DFT results

ordered AlAs0.6Sb0.4 [Imm2, orthorhombic], (001)-plane biaxial strain: +3%, cell clamped out of plane / r²SCAN0 / calculated smallest direct gap: 2.404 eV
CdI2-type SnSe2, strained +3% in shear between [11-20] and [1-100] / DFT-LDA / calculated band gap: 0.41 eV [experiment: unstrained SnSe2 (P-3m1): band gap 1.05 eV (approximate value)]
NbAu2 [I4/mmm, tetragonal] / WC / formation energy: -0.15 eV/atom
Ba2Ag5LaSe5S [Cm, monoclinic] / r2SCAN meta-GGA / lattice constant a: 14.41 Å / lattice constant b: 4.398 Å / lattice constant c: 11.58 Å / density: 6.255 g/cm³ / mean distance to the nearest neighbour: 2.739 Å / β of the conventional cell: 93.88 °
MgLaCuAu [R3m, rhombohedral], in the unit cell of MgLaPtAu / DFT (PBEsol) / resistivity from phonons at 300 K (in the basal plane): 18.95 μΩ cm / resistivity from phonons at 300 K (along c): 54.44 μΩ cm / electron-phonon coupling constant λ: 0.485 / electrons' mean free path at 300 K: 5.440 nm
Zr3HfTi2Ge2Si [Amm2, orthorhombic] / rMS-RPBEl / formation energy: -0.80 eV/atom
CuIn2 [R-3m, rhombohedral] / r2SCAN meta-GGA / density of states within about 0.2 eV of the Fermi level: 0.396 states/eV per atom / mean Fermi velocity: 12.03 10⁵ m/s
PdCu7 [Fm-3m, cubic] / DFT (PBEsol) / volume: 11.8 Å³/atom
CaAgMgSi2 [I-4m2, tetragonal] / rev-vdW-DF2 / formation energy: -0.36 eV/atom
Zr4ZnSnC2 [P-6m2, hexagonal] / r²SCAN+D3(BJ)+SOC / formation energy: -0.79 eV/atom
Sc2AsN [P4/mmm] / TASK / density of states within about 0.2 eV of the Fermi level: 0.041 states/eV per atom
MgLa2 [P4/mmm, tetragonal] / SOGGA / density of states within about 0.4 eV of the Fermi level: 1.173 states/eV per atom